Computed values

orthorhombic Cr₇C₃, (100) facet, spin-unpolarized by DFT-PBEsol → workfunction 4.69 eV
La₃GaO (Pm3̄m, #221) by r2SCAN+rVV10 → magnetic moment per atom 0.00 Bohr magnetons per atom
Ag₂HgSnSe₂S₂ (C2, #5) by HSE06+D3 → V/N 25.2 Å3/atom
TaMo₂O₈ (Cm, #8) by r2SCAN+U → density 4.71 g cm⁻³, decomposition energy (negative if stable) 44 meV atom⁻¹
NbNiAl (Amm2, #38) by DFT-r2SCAN → V/N 14.1 Å3/atom
Zr₂Zn₃Al (R3̄m, #166), (213̄1) facet by DFT-r2SCAN → surface energy γ 1.86 J m-2
NbSi₇O₁₆ (P1, #1) by DFT-r2SCAN (remark: the magnetic order is undecided) → magnetic moment per atom 0.04 Bohr magnetons per atom
Ho3CrO6 (R-3), (21-31) surface by r2SCAN+U → surface energy γ 1.46 J m-2